First-principles data

Within r²SCAN, the (100) surface of Na3Sn (space group I4/mmm) is found to have a work function φ of 2.84 eV. A (211)-oriented surface of In₂SnTe (space group I-42d, no. 122) was studied in r²SCAN, where its surface energy per unit area equals 0.41 J m-2.